Simulation summary

* PbSbS2Br in C2/m, +1% uniaxial strain along [100]: r2SCAN+rVV10 average electron effective mass 0.35 mₑ
* Ga7P2As5 in R3m: DFT (r2SCAN) average electron effective mass 0.08 mₑ
* Li3Cu5O4 in C2: DFT (r2SCAN) average electron effective mass 2.22 mₑ
* SnGe3Se3Te in Pm: DFT (LDA) (remark: doubtful: the gap is so narrow that the bands may be inverted) average electron effective mass 0.24 mₑ
* Sn9Si3O16 in C222, +3% biaxial strain in the (001) plane, other dimensions held: DFT (PBEsol) (remark: doubtful) average electron effective mass 0.54 mₑ
* Na5Cl4Br in R-3m, +2.4% biaxial strain in the (0001) plane: DFT (LDA) average electron effective mass 0.36 mₑ
* SnSi2C3 in P3m1: DFT (PBE) average electron effective mass 0.31 mₑ
* Zn2SnGeO6 in R3: DFT (LDA) average electron effective mass 0.20 mₑ
* RbLiGe2Cl6 in P4/mmm, at 3 GPa: BLYP average electron effective mass 0.12 mₑ
* PbZrO3 in Pnma, [010] axis strained by +3%, remaining dimensions unchanged: DFT (PBE) average electron effective mass 0.41 mₑ
* ilmenite LiNbO3, ε_biax = -1.2% in the (10-10) plane: DFT (PBEsol) (remark: doubtful) average electron effective mass 2.47 mₑ
* InGa2AlO6 in R3, ε_biax = +2.4% in the (0001) plane: DFT (PBEsol) average electron effective mass 0.22 mₑ
* CdZn3O4 in I-42m, keeping the MgZn3O4 lattice: TPSS average electron effective mass 0.07 mₑ
* ZrGeSi2O8 in P2/m, ε_biax = -1% in the (100) plane: DFT (r2SCAN) average electron effective mass 0.76 mₑ
* SnPtS4 in P-3m1: rev-vdW-DF2 average electron effective mass 0.42 mₑ
* willemite-II Si3N4, ε_[001] = +0.8%, uniaxial: GFN1-xTB (tight binding) average electron effective mass 0.76 mₑ [measured: Si3N4 (amorphous): electron mass = 0.5 m_e (film, approximate value)]